At the r2SCAN+rVV10 level, a top Sn atom (originally bonded to 5 O and 1 F) carrying 1 SCH3 (the surface has 1 F fewer) on fluorinated rutile SnO2 (110) facet with 9.3 × 10¹⁴ F atoms/cm² (cell area 1.29 nm²) (remark: a structure isn't fully relaxed; its electronic state is in doubt; sensitive to the slab's thickness) shows a Bader partial charge on the tin atom of 2.36 e, a total Bader charge on the ligands of -0.15 e, a Δz(Sn), outward positive of 0.10 Å, a bond length from the Sn atom to its nearest bonded surface atom of 2.11 Å and a number of surface bonds retained by the Sn atom of 5.